Simulation summary

| Formula | Space group | Theory | Elastic constant C44 [GPa] | Poisson's ratio (Hill average) | Longitudinal speed of sound in a polycrystal [km/s] | Transverse speed of sound in a polycrystal [km/s] | Elastic Debye temperature [K] |
|---|---|---|---|---|---|---|---|
| BaZn2AsSb | #129 | PET-OMAD-S (machine-learned potential) | 30.22 | 0.329 | 3.551 | 1.792 | 208.4 |
| Ag4Al3 | #146 | PET-MAD-S 1.6 (machine-learned potential) | 23.84 | 0.384 | 4.023 | 1.747 | 230.8 |